First-principles data

Calculations on Fe9BaGe2 in I4_1/amd with DFT-PBE yield a maximum site-projected spin moment of 2.370 μB.

Calculations on Hg2CuTi-type CoTi2Si ((001) biaxial strain, ε = -1%) with DFT-r2SCAN yield a maximum site-projected spin moment of 1.403 μB.

With PBE+U, we obtain for W2TlGdO8 in C2/c a maximum site-projected spin moment of 6.840 μB.

Calculations on NiMnCl2I2 in Cm (+2.4% strain applied along the [001] axis) with rev-vdW-DF2 yield a maximum site-projected spin moment of 4.356 μB, an E_strained − E_unstrained of 2.048 meV atom⁻¹ and a tension-positive uniaxial stress of 1.179 GPa.

Calculations on AlFeY2O6 in Fm-3m with PBE+U yield a maximum site-projected spin moment of 4.319 μB.

With revPBE, we obtain for ZnCoCs6Cl10 in I-42m (uniaxially strained by -2.4% along [110], zero transverse strain) a maximum site-projected spin moment of 2.427 μB.

Calculations on Cu2NiSe3 in P-6m2 (at 1.5 GPa) with DFT-PBEsol (remark: doubtful: the smearing may have much effect on the result) yield a maximum site-projected spin moment of 0.006 μB.

Calculations on InAgEu6 in P-6m2 with DFT-r2SCAN yield a maximum site-projected spin moment of 7.197 μB.

Calculations on a sheet of CrOBr (biaxially strained in plane by -1.5%) with DFT-PBE yield a maximum site-projected spin moment of 2.568 μB.

With LAK, we obtain for Sn2FeNaO6 in C2/c ((001) biaxial strain, ε = -1.6%) (remark: not the ground state) a maximum site-projected spin moment of 4.157 μB.

With DFT-PBEsol, we obtain for ilmenite-type SnMnO3 (remark: not the ground state) a maximum site-projected spin moment of 4.436 μB.

With DFT-HSE06, we obtain for rock-salt NdS a maximum site-projected spin moment of 2.938 μB.